Simulation summary

* Au<sub>2</sub>Ga<sub>2</sub>Y(100) surface in #129, 10.6 Å thick film: HISS electronic DOS in a window of about ±0.2 eV centered on the Fermi energy 0.393 states/eV per atom
* Ba<sub>2</sub>InO<sub>4</sub>(001) surface in #139, 19.8 Å thick film: PBEsol electronic DOS in a window of about ±0.2 eV centered on the Fermi energy 1.212 states/eV per atom
* AuCuRh<sub>2</sub>Sc<sub>4</sub>(10-10) surface in #166, 4.0 Å thick film: PBEsol electronic DOS in a window of about ±0.2 eV centered on the Fermi energy 0.798 states/eV per atom
* Au<sub>2</sub>Y<sub>3</sub>Zn<sub>3</sub>(110) surface in #63, 8.1 Å thick film: r2SCAN electronic DOS in a window of about ±0.2 eV centered on the Fermi energy 0.755 states/eV per atom
* NbPdZn2, (110) film, about 8 Å thick (on the ordered crystal's own axes): OFR2 electronic DOS in a window of about ±0.2 eV centered on the Fermi energy 0.669 states/eV per atom
* CuPd<sub>8</sub>(110) surface in #139, 11.5 Å thick film: HISS electronic DOS in a window of about ±0.2 eV centered on the Fermi energy 0.733 states/eV per atom
* Ca<sub>2</sub>YZn<sub>3</sub>, thin (110)-oriented layer, film thickness ~8 Å: MS-B86bl electronic DOS in a window of about ±0.2 eV centered on the Fermi energy 0.969 states/eV per atom
* Al<sub>4</sub>CoRu<sub>3</sub> in #139: PBEsol electronic DOS in a window of about ±0.2 eV centered on the Fermi energy 0.661 states/eV per atom
* Se<sub>3</sub>Te<sub>3</sub>TiZr<sub>2</sub> in #8, nanosheet, layer count 2: HSE06+D3(BJ) electronic DOS in a window of about ±0.2 eV centered on the Fermi energy 0.116 states/eV per atom
* Al<sub>2</sub>CrIr(110) surface in #225, 4.2 Å thick film: PBEsol+SOC electronic DOS in a window of about ±0.2 eV centered on the Fermi energy 0.656 states/eV per atom, largest on-site spin moment 3.358 μB, maximum on-site orbital magnetic moment (absolute value) 0.023 μB
* AgPt(010) surface in #59, 9.4 Å thick film: LDA (remark: doubtful: the cells may differ in a second way, such as a distortion that only some of them made, so their differences needn't come from the stated change) electronic DOS in a window of about ±0.2 eV centered on the Fermi energy 0.602 states/eV per atom
* Ni<sub>2</sub>Si<sub>2</sub>Zr in #139: r2SCAN+rVV10 electronic DOS in a window of about ±0.2 eV centered on the Fermi energy 0.549 states/eV per atom
* Fe<sub>3</sub>MnNi<sub>2</sub> in #99: HSE06 electronic DOS in a window of about ±0.2 eV centered on the Fermi energy 0.351 states/eV per atom, spin polarisation of the electronic states near the Fermi level -34.98 %, largest on-site spin moment 3.736 μB
* HfS<sub>2</sub>Se<sub>2</sub>V in #12, nanosheet, layer count 2: MVS electronic DOS in a window of about ±0.2 eV centered on the Fermi energy 0.447 states/eV per atom, spin polarisation of the electronic states near the Fermi level 91.35 %, largest on-site spin moment 1.293 μB
* Zr2WGe2 in P4/mbm, (100) surface, 13.6 Å film: HSE06 electronic DOS in a window of about ±0.2 eV centered on the Fermi energy 0.511 states/eV per atom
* CaCu<sub>2</sub>Si(10-10) surface in #166, 4.7 Å thick film: HSE06 electronic DOS in a window of about ±0.2 eV centered on the Fermi energy 0.328 states/eV per atom